Within perturbation theory (r²SCAN), BiSb3Te6 (No. 160) is found to have an ε_inf specified in the AMSET settings of 33.3.
Bi2OF4 (No. 15) was studied in perturbation theory (r²SCAN), where its ε_inf specified in the AMSET settings equals 3.8.
the gallium aluminum nitride Ga2AlN3 (No. 36) (temperature: 600, bands: hse06, carriers: holes, doping: 19) was studied in perturbation theory (r²SCAN), where its ε_inf specified in the AMSET settings equals 5.0.
Within perturbation theory (r²SCAN), BiIrTe (P213) is found to have an ε_inf specified in the AMSET settings of 23.4.
the sodium zinc selenide Na2ZnSe2 (No. 72) was studied in perturbation theory (r²SCAN), where its ε_inf specified in the AMSET settings equals 4.6.
In5P3S3 (No. 8) (temperature: 900, bands: hse06, carriers: electrons, doping: 19) was studied in perturbation theory (r²SCAN), where its ε_inf specified in the AMSET settings equals 7.3.
Ca4PBr5 (No. 12) was studied in perturbation theory (r²SCAN), where its ε_inf specified in the AMSET settings equals 3.6.
Within perturbation theory (r²SCAN), GeTe2 (No. 122) is found to have an ε_inf specified in the AMSET settings of 10.9.
Rb4P2Se9 (C2/c) was studied in perturbation theory (r²SCAN), where its ε_inf specified in the AMSET settings equals 4.6.
Mg2Te3O8 (No. 15) was studied in perturbation theory (r²SCAN), where its ε_inf specified in the AMSET settings equals 3.7.
Within perturbation theory (r²SCAN), KAlSb4 (Pnma) is found to have an ε_inf specified in the AMSET settings of 10.8.
Mg2InSbN4 (No. 31) was studied in perturbation theory (r²SCAN), where its ε_inf specified in the AMSET settings equals 5.5.